Computed values

We ran r2SCAN meta-GGA on carbon at an interstitial site (Cᵢ) in Ni7 Si3 in C2/m, monoclinic and found that its C binding energy (one added atom) is -1.93 eV, its relaxation volume of one C interstitial is 10.0 Å³ and its ΔM_tot of the cell on adding one C atom is 0.00 Bohr magnetons.
We ran r2SCAN meta-GGA on Al2 Ge1 Te1 in I4̄2d, tetragonal and found that its formation energy per atom is -0.3 eV atom⁻¹.
When Cl8 I3 Sb1 in P1̄, triclinic is calculated with HSE06 hybrid DFT, the computed energy band gap is 2.2 eV.
We ran r2SCAN meta-GGA on tetragonal TaRu and found that its magnetic moment is 0.0 Bohr magnetons per atom.
When an Ir2 Nd1 Zn9(112) slab in I4₁/amd, tetragonal is calculated with r2SCAN meta-GGA, the electron work function is 4.1 eV.
We ran r2SCAN meta-GGA on Nb8 Rh1 in I4/mmm, tetragonal and found that its modulus of rigidity is 55 GPa and its E is 150 GPa.
We ran r2SCAN meta-GGA on Na1 Ni2 O4 in P2/m, monoclinic and found that its formation energy per atom is -1.3 eV atom⁻¹.
When TiAs4O12 in Pbcn is calculated with r2SCAN meta-GGA, the ρ_calc is 3.31 g/cc, the energy above the convex hull of competing phases is 76 meV/atom and the atomisation energy per atom is 4.49 eV atom⁻¹.